Calculated properties

Hf4SnC2Se (P-6m2), Br substitutional on Se, 1 in 4 by DFT (LDA) (remark: doubtful: it includes the strain energy of another functional's geometry) -> substitution energy E_sub 1.0 eV
Fr2AsCl5 (I4mm), Br substitutional on Cl (site 2 of 2), 1 in 20 by hybrid DFT (HSE06) -> substitution energy E_sub 0.3 eV